Simulation summary

r2SCAN on r2SCAN+rVV10 geometries gives a surface Ir atom (bonded to 9 Ir, and to O of the adsorbate; level with the adsorbate-free surface's top heavy atom) beside intact adsorbed iPrOH on clean (111) surface of iridium (coverage 0.98 per nm²) a Bader charge of Ir (ground state) of 0.12 e and a Bader charge of Ir (with the core hole, counting its charge) of -0.04 e.